* Al₃PAs₂(101̄0) surface in #186, 6.9 Å film: DFT-PBEsol E_surf 0.74 J/m2
* MgVO3 in Cmcm, (110) surface, 14.0 Å film: N12-SX ionization potential (IP) 5.45 eV